* cubic BaMg3Pd (#221): r2SCAN volume 28 Å³/atom
* monoclinic Ba2CdUO6 (#12): r2SCAN energy of formation -3.0 eV/atom
* tetragonal NiPdCu2 (#123): r2SCAN quadrupole coupling size (Pd) 48.8 MHz, highest NQR line (Pd) 14.5 MHz, field gradient Vzz (Cu) 1.35 ×10²¹ V/m², field gradient's asymmetry (Cu) 0.58, quadrupole coupling size (Cu) 7.17 MHz, highest NQR line (Cu) 3.78 MHz
* monoclinic Li3Mg2WO6 (#12): r2SCAN+U mean Bader basin volume (Li) 3.0 Å³, mean Bader basin volume (Mg) 4.4 Å³, mean Bader basin volume (W) 9.5 Å³, mean Bader basin volume (O) 14.1 Å³
* triclinic C7H9NO2 (#2): r2SCAN+rVV10 gap slope with pressure -154 meV/GPa, computed gap slope with log volume 2.30 eV, computed least direct gap slope with log volume 1.97 eV, hydrostatic bulk modulus 14.9 GPa
* monoclinic MgInSn (#10): r2SCAN nearest neighbours (In–In) 2.89 Å, nearest neighbours (Mg–Sn) 3.10 Å
* tetragonal CaPt2ZnGa (#119): r2SCAN states at Fermi level with spin-orbit coupling 0.36 per eV per atom
* orthorhombic BaAg2GaS4 (#23): r2SCAN plasma frequency 1.95 eV, rms Fermi velocity 2.69 ×10⁵ m/s, resistivity times mean free path 40.3 ×10⁻¹⁶ Ω m², lowest plasma frequency 1.74 eV, highest plasma frequency 2.14 eV, resistivity times mean free path along best axis 33.5 ×10⁻¹⁶ Ω m²